DFT results

trigonal LiInS2 in P3m1 was studied in r²SCAN, where its harmonic mean of the directional hole effective masses equals 0.681 m0.
rhombohedral SiSbSe3 in R-3 was studied in rVV10 (remark: doubtful: the gap is so narrow that the bands may be inverted), where its harmonic mean of the directional hole effective masses equals 0.212 m0.
monoclinic PdGeS4 in P2/m was studied in r2SCAN+rVV10 (remark: doubtful), where its harmonic mean of the directional hole effective masses equals 0.721 m0.
hexagonal ZnMoN2 in P6_3/mmc was studied in LDA (remark: doubtful: the gap is so narrow that the bands may be inverted), where its harmonic mean of the directional hole effective masses equals 0.818 m0.
cubic B4AsP3 in P-43m was studied in GGA-PBEsol, where its harmonic mean of the directional hole effective masses equals 0.274 m0, its G_VRH equals 153.1 GPa, its Young's modulus E in the Hill approximation equals 349.2 GPa, its frequency of the highest optical mode at Γ in the computed cell equals 783.0 1/cm, its mixing energy relative to BP and BAs in the F-43m structure equals 11.75 meV atom⁻¹ and its VRH Poisson's ratio equals 0.141.
tetragonal Lu2MoO6 in I-42m was studied in TM (remark: doubtful), where its harmonic mean of the directional hole effective masses equals 2.005 m0.
Within mBEEF, cubic LiMgRhH6 in F-43m is found to have a harmonic mean of the directional hole effective masses of 0.641 m0.
Within rMGGAC, tetragonal K2MgSnSe4 in I-4 is found to have a harmonic mean of the directional hole effective masses of 0.895 m0.
Within GGA-PBEsol, rhombohedral Ag2InBiCl6 in R3 is found to have a harmonic mean of the directional hole effective masses of 1.159 m0, a G_VRH of 3.91 GPa, a Young's modulus E in the Hill approximation of 11.24 GPa, a C11 of 35.62 GPa and a C12 of 28.52 GPa.
Within GGA-PBEsol, rhombohedral Ba2AuP in R3m (remark: doubtful) is found to have a harmonic mean of the directional hole effective masses of 1.931 m0.
orthorhombic Li2CaCl2Br2 in Cmmm was studied in LDA, where its harmonic mean of the directional hole effective masses equals 0.887 m0.
Within r²SCAN, orthorhombic GaAlPSb in I2_12_12_1 is found to have a harmonic mean of the directional hole effective masses of 0.200 m0.